DFT results

We ran r²SCAN molecular dynamics on the recoil ejection of Br from the surface of (100) silicon substrate, originally bare with buckled dimers in a p(2×2) pattern, that has taken up 3.4 × 10¹⁴ Br atoms cm⁻² (single trajectory, topmost Br bonded to 1 surface Si atom and given 4.746 eV of kinetic energy along the outward normal, 1.18 nm² supercell, T = 0 K) and found that its potential energy gained by the system at time 16.28 fs is 0.78 eV, its potential energy gained by the system at time 35.22 fs is 1.78 eV, its potential energy gained by the system at time 58.12 fs is 2.79 eV, its potential energy gained by the system at time 85.95 fs is 3.48 eV, its potential energy gained by the system at time 121.72 fs is 3.83 eV and its potential energy gained by the system at time 169.41 fs is 3.88 eV.
When one impact of a neutral 50 eV Ar atom on O/Mo(110) (2×1), θ = 0.5 ML, threefold-hollow adsorption (incidence angle 0° from the normal, aiming point displaced 0.1 Å from the centre of the widest gap between the outermost atoms, closest approach of the incident line 1.57 Å to Mo 0.1 Å down and 1.60 Å to Mo 0.1 Å down from the top, substrate temperature 0 K, depths taken below the uppermost host atom, with negative values above it) is calculated with r²SCAN molecular dynamics (remark: one trajectory, not a mean), the potential energy gained by the system at time 28.3 fs is 22.03 eV, the potential energy gained by the system at time 34.9 fs is 20.35 eV, the potential energy gained by the system at time 39.4 fs is 29.67 eV, the potential energy gained by the system at time 51.9 fs is 17.69 eV, the potential energy gained by the system at time 76.1 fs is 24.69 eV and the potential energy gained by the system at time 110 fs is 31.29 eV.
We ran r²SCAN molecular dynamics on one impact of a neutral 25 eV Ar atom on α-cristobalite SiO2(101) with 4.9 Si–H per nm² (projectile launched perpendicular to the surface, aimed to miss hydrogen at height 0.8 Å by 0.66 Å and silicon at depth 0.5 Å by 1.16 Å, 0 K substrate, negative depths lie above the highest host atom) (remark: the total energy wasn't well conserved; one trajectory, not a mean) and found that its potential energy gained by the system at time 41.8 fs is 13.52 eV, its potential energy gained by the system at time 42.9 fs is 14.32 eV, its potential energy gained by the system at time 94.3 fs is 16.32 eV, its potential energy gained by the system at time 115.3 fs is 17.52 eV, its potential energy gained by the system at time 136.3 fs is 15.37 eV and its potential energy gained by the system at time 178.3 fs is 15.51 eV.
We ran r²SCAN molecular dynamics on one impact of a neutral 25 eV H atom on bare a-Al2O3 surface (perpendicular impact aimed 0.1 Å from the highest Al atom, trajectory 0.10 Å from an Al lying 0.5 Å below the top and 1.69 Å from an O at the top, slab temperature 0 K, depth increasing into the slab from zero at the host's highest atom, negative above it) (remark: one trajectory, not a mean; a learned potential made the glass) and found that its potential energy gained by the system at time 0.1 fs is -0.05 eV, its potential energy gained by the system at time 1 fs is -0.13 eV, its potential energy gained by the system at time 1.9 fs is -0.24 eV, its potential energy gained by the system at time 2.9 fs is 1.60 eV, its potential energy gained by the system at time 4.1 fs is 23.83 eV and its potential energy gained by the system at time 4.5 fs is 19.29 eV.
When the recoil ejection of HfF from the surface of fluorinated monoclinic HfO2(-111), with 18.3 F per nm², then modified (O replaced by 2 F: 2.3 per nm²) (kick along the outward normal to the group HfF as a whole, which has 4 Hf-F and 1 Hf-O bonds to the surface and whose Hf lies 2.01 Å below the highest atom, 1.31 nm² cell at 0 K, one trajectory after a recoil of 11.92 eV) is calculated with r²SCAN molecular dynamics, the potential energy gained by the system at time 15.87 fs is 1.97 eV, the potential energy gained by the system at time 35.54 fs is 5.30 eV, the potential energy gained by the system at time 59.54 fs is 6.68 eV, the potential energy gained by the system at time 92.54 fs is 7.84 eV, the potential energy gained by the system at time 131.54 fs is 8.51 eV and the potential energy gained by the system at time 170.54 fs is 9.17 eV.
We ran r²SCAN molecular dynamics on the recoil ejection of GeH from the surface of SH/H co-terminated Ge(100)-(2×1), one of each per dimer, SH aligned on one side of the row (T = 0 K, supercell area 1.28 nm², one trajectory following a 7.901 eV outward normal recoil of the whole GeH species, with its Ge atom 2.34 Å deeper than the topmost atom and 3 Ge–Ge bonds to the surface) and found that its potential energy gained by the system at time 126.38 fs is 5.56 eV, its potential energy gained by the system at time 156.99 fs is 5.85 eV, its potential energy gained by the system at time 190.96 fs is 6.04 eV and its potential energy gained by the system at time 228.43 fs is 5.96 eV.
When the recoil ejection of SiF2 from the surface of rearranged form of amorphous Si3N4 with NH2 and NH, then modified (added HF: 6.9 per nm²) (kick along the outward normal to the group SiF2 as a whole, which has 2 Si-N bonds to the surface and whose Si lies 3.41 Å below the highest atom, 1.16 nm² cell at 0 K, one trajectory after a recoil of 14.59 eV) is calculated with r²SCAN molecular dynamics (remark: a learned potential made the glass), the potential energy gained by the system at time 8.26 fs is 2.13 eV, the potential energy gained by the system at time 17.06 fs is 4.93 eV, the potential energy gained by the system at time 29.06 fs is 8.03 eV, the potential energy gained by the system at time 47.06 fs is 11.62 eV, the potential energy gained by the system at time 79.44 fs is 9.62 eV and the potential energy gained by the system at time 120.56 fs is 11.15 eV.
We ran r²SCAN molecular dynamics on the recoil ejection of TiCl from the surface of chlorinated rutile TiO2(110), with 2.6 terminal Cl and 2.6 bridging Cl per nm² (23.34 eV of recoil energy imparted along the outward normal to the entire TiCl moiety, attached via 5 Ti–O bonds with its Ti lying 2.21 Å beneath the topmost atom, 1.15 nm² simulation cell, 0 K, single run) and found that its potential energy gained by the system at time 71.56 fs is 17.15 eV, its potential energy gained by the system at time 88.51 fs is 17.04 eV, its potential energy gained by the system at time 110.74 fs is 17.26 eV, its potential energy gained by the system at time 132.77 fs is 17.01 eV and its potential energy gained by the system at time 159.53 fs is 17.92 eV.
When the recoil ejection of Ga from the surface of bare GaAs(110) (kick 25° from the outward normal at a random open azimuth to the Ga atom, which has 3 Ga-As bonds to the surface and lies 0.66 Å below the highest atom, 1.35 nm² cell at 0 K, one trajectory after a recoil of 6.752 eV) is calculated with r²SCAN molecular dynamics, the potential energy gained by the system at time 13.66 fs is 0.87 eV, the potential energy gained by the system at time 27.91 fs is 2.12 eV, the potential energy gained by the system at time 44.15 fs is 2.66 eV, the potential energy gained by the system at time 61.7 fs is 3.03 eV, the potential energy gained by the system at time 80.5 fs is 3.55 eV and the potential energy gained by the system at time 104.86 fs is 4.22 eV.
We ran r²SCAN molecular dynamics on the recoil ejection of Al from the surface of pristine Al(110) after an uptake of 4.4 Cl atoms nm⁻² (single MD trajectory, 10.26 eV outward normal recoil of Al (7 Al-Al, 2 Al-Cl surface bonds, depth 2.12 Å below the top atom), cell area 0.90 nm², 0 K) and found that its potential energy gained by the system at time 6.36 fs is 0.83 eV, its potential energy gained by the system at time 13.4 fs is 3.53 eV, its potential energy gained by the system at time 21.08 fs is 4.37 eV, its potential energy gained by the system at time 34.41 fs is 2.92 eV, its potential energy gained by the system at time 50.57 fs is 3.71 eV and its potential energy gained by the system at time 68.32 fs is 4.87 eV.